## Rb3HfSbO6 (R-3c)
r²SCAN results
density: 5.53 g cm⁻³
energy of cohesion: 4.79 eV atom⁻¹

## Cu2CdSiTe2Se2 (Fmm2)
the study of doping limits (r2SCAN+rVV10, against HSE06's band edges) results
n-type pinning energy below the CBM: 0.61 eV
p-type doping limit above the VBM: -0.11 eV